Simulation summary

HSE06 hybrid DFT run on ordered Ga₀.₈₇₅Al₀.₁₂₅As (F-43m), point defect Er_Al, an ordered alloy finished: single stable charge state of the dopant = 0.00 e
HSE06 hybrid DFT run on BiSbTe₃ (P2/m), point defect P_Sb, an ordered alloy (remark: this method missed its lab check) finished: single stable charge state of the dopant = 0.00 e
DD-RSH-CAM run on luzonite Ga3AlAs4 (P-43m), Gd on Ga's site, an ordered alloy finished: single stable charge state of the dopant = 0.00 e
HSE06 hybrid DFT run on ordered Ga₀.₅Al₀.₅Sb (P-4m2), point defect Y_Al, an ordered alloy finished: single stable charge state of the dopant = 0.00 e
HSE06 hybrid DFT run on zinc-blende cadmium telluride, point defect Se_Te finished: single stable charge state of the dopant = 0.00 e
DD-RSH-CAM run on rhombohedral Sb2Te3 (R-3m), interstitial Ar (remark: a lower state may be missing; this method missed its lab check) finished: single stable charge state of the dopant = 0.00 e
r2SCAN with HSE06 band edges run on sphalerite zinc selenide, point defect Be_Zn finished: single stable charge state of the dopant = 0.00 e
DD-RSH-CAM run on Zn4SeS3 (P-43m), O on Se's site, an ordered alloy finished: single stable charge state of the dopant = 0.00 e
DD-RSH-CAM run on ordered AlSb₀.₁₂₅As₀.₈₇₅ (F-43m), point defect P_Sb, an ordered alloy finished: single stable charge state of the dopant = 0.00 e